- SiF2CH3* → SiFCH3* + F* on the Si/Ti-terminated C54-TiSi2(131) surface (lattice parameters a < b < c): harmonic transition-state theory on RPBE//rev-vdW-DF2 (remark: a reactant or product has no intact minimum; further bonds break past the saddle) lg(k_fwd/s⁻¹) at 200 °C 12.6, lg(k_fwd/s⁻¹) at 300 °C 12.6, lg(k_fwd/s⁻¹) at 400 °C 12.6
- the reaction Si2H6* → SiH3SiH2* + H* on Si-terminated Mo3Si(110) precovered with 17.7 F per nm², 1.35 nm² cell: rev-vdW-DF2 (remark: this method missed its lab check on clean surfaces' barriers; the surface itself rearranges; it may split as it lands; the layer rearranges into a higher form than its reference, and a lower one may exist) activation barrier relative to the adsorbed reactant 2.60 eV
- monoclinic hafnium oxide, Lu–Lu defect pair (Lu_Hf–Lu_Hf), net spin moment: 1 μB for charge +1, 0 μB for charge 0: DD-r2SCAN + one-dimensional multiphonon theory with HSE06 coupling (remark: the host also self-traps holes; from an extrapolated curve; near or past the s-wave limit, so it only shows fast capture; such values missed their lab check badly, and real capture can be far faster) direct nonradiative multiphonon hole capture cross section at T = 300 K, initial charge state 0 5.5e-14 cm²
- Ti adatom on Al(CH3)-precovered, Al-terminated Al3Ti(110) (5.7 Al(CH3) per nm²), 1.4 nm² of surface per periodic cell: rev-vdW-DF2 (remark: the layer rearranges into a lower form than its reference; the search may have missed a lower arrangement of the layer) shortest Ti-Al distance (adsorbate Ti, surface Al) 2.69 angstrom
- zincblende indium phosphide (No. 216), S–H defect pair (S_P–H_i), charge 0, C3v symmetry, local vibrational mode: the highest of 4 found about its light atoms, mainly a stretch of In-H: RPBE at r2SCAN's lattice (remark: the structure may be metastable in r2SCAN; rough, as the stretch pulls hard on its neighbours) vibrational wavenumber in the harmonic approximation using a cell with 64 sites and a single k point 1256 cm^-1
- molybdenum mononitride (No. 62), Mo-site Rh (Rh_Mo): PBEsol on r2SCAN geometries (remark: not checked against measurements; the perfect host can distort, which makes this less sure) solution energy of Rh relative to bulk Rh and bulk Mo 2.38 eV
- a-InGaZnO4 (6.9 OH/nm²), band of the bend of OH bonded to Ga and In (the 4th highest in wavenumber of 4 such; 2 modes per cell) at the reacting site after the step O-H* + WF6 → O-WF5* + HF, cell covering 1.2 square nanometres: r2SCAN+rVV10 (remark: not checked against measurements; one small patch, and a learned potential made the glass; the product may have lower forms) IIR per cell (E ⊥ surface) 10 km/mol
- hexagonal lanthanum oxide (No. 164), F–vacancy defect pair (F_O–Va_La), charge state -3, total spin 1/2, O site with CN = 4 (avg. O–La 2.39 Å), point group ≈ Cs: PBEsol on HSE06 geometries total net spin on fluorine atoms 0.05 electrons, total net spin on lanthanum atoms 0.55 electrons, total net spin on oxygen atoms 0.40 electrons
- silicon carbodiimide nitride (No. 41), C-site Sc (Sc_C): r2SCAN with HSE06 band edges (remark: less sure for a partly filled d or f shell; the carriers may be the host's own; a charge may not be stable; the host's gap may be too narrow; this method missed its lab check) (-2/-1) thermodynamic transition level above the valence band edge 4.47 eV, (-2/-1) thermodynamic transition level below the conduction band edge 1.31 eV
- Dy2O3 (Ia-3), Ru replacing Dy, on the 8a site with 6 O neighbours at a mean 2.28 Å: DD-RSH-CAM (remark: less sure for a partly filled d or f shell; the host's gap may be too wide) (+1/+2) thermodynamic transition level above the valence band edge 2.63 eV, (+1/+2) thermodynamic transition level below the conduction band edge 4.10 eV, (0/+1) thermodynamic transition level above the valence band edge 3.73 eV, (0/+1) thermodynamic transition level below the conduction band edge 2.99 eV, (-1/0) thermodynamic transition level above the valence band edge 4.86 eV, (-1/0) thermodynamic transition level below the conduction band edge 1.87 eV
- non-crystalline In–Ga–Zn oxide with [In]:[Ga]:[Zn] = 3:1:1, O atom (bonded to 2 In and 2 Zn at 1.98 to 2.18 Å), defect-free, melt-quenched sample 8: DFT (r2SCAN) (remark: such values missed their lab check; a learned potential made the glass) nuclear quadrupole coupling constant C_Q of ¹⁷O 1.85 MHz, asymmetry ηQ of the quadrupole coupling tensor 0.55
- Fe-doped wurtzite GaN with Fe on 16.7% of cation sites, 0 GPa, Ga40Fe8N48 quasirandom supercell, single configuration: hybrid DFT (HSE06) (remark: this method missed its lab check; an electronic state is unsure) calculated electronic band gap (counting any defect levels) 2.3 eV
- AlH(CH3)2 + H2O2 → AlH(CH3)(OOH) + CH4 (gas-phase protonolysis): transition-state theory with Eckart tunneling on PW6B95-D3(BJ)//ωB97X-D3(BJ) (remark: the same calculation in ωB97M-V missed its lab check on rates; overstated, as the saddle lies below the reactants) log10 rate constant (cm3 molecule-1 s-1, 100 °C, high-P limit) -13.9, log10 rate constant (cm3 molecule-1 s-1, 200 °C, high-P limit) -13.9, log10 rate constant (cm3 molecule-1 s-1, 300 °C, high-P limit) -13.9, log10 rate constant (cm3 molecule-1 s-1, 400 °C, high-P limit) -13.9
- In on Hf's site near the interface of amorphous HfO2 on amorphous In2O3, 0.4 Å into the amorphous HfO2 from interface 1, at a site bonded to 6 O: hybrid DFT (HSE06) (remark: one site in one model; involves a charge at which the stack's own anions bond to each other; not converged with the cell's size; this method missed its lab check; includes rebonding) ΔQ (+1/-1) 18.6 amu^½ Å
- α-quartz SiO2 (P3221), C on Si's site next to Ge on Si's site, in its lowest form at each charge: DFT (r2SCAN) (remark: the supercell may bias an open shell's anisotropy; not checked against measurements) strain derivative of the defect formation energy, dE_f/dε, for biaxial tension in the (001) plane, q = +1, EF at the VBM 59 meV/%, dE_f/dε for uniaxial stress ∥ [100] (ε > 0 in tension, q = +1, EF = E_VBM, min. over orientations) 1 meV/%, formation energy change per unit tensile strain under [100] uniaxial stress, highest value over orientations, q = +1, EF at the valence band maximum 63 meV/%
- amorphous GaZnO_x (Ga/Zn = 1/1), Ga atom (neighbours O at 1.85, 1.88, 1.92 and 2.19 Å; H at 1.61 Å; nearest metal Ga at 2.86 Å; 1.61 Å from the defect) at an O vacancy holding two H (charge 0; as two H on metals; the missing O was bonded to 2 Ga and 1 Zn; nearest metals Ga at 1.8 Å, Ga at 1.9 Å, Zn at 2.4 Å, Zn at 2.6 Å and Ga at 3.4 Å): r2SCAN ΔSCF (remark: not checked against measurements; a learned potential made the glass; includes a lasting rearrangement of the glass) core-electron binding energy shift ΔCEBE of Ga 2p from the Ga mean in the defect-free film 0.04 eV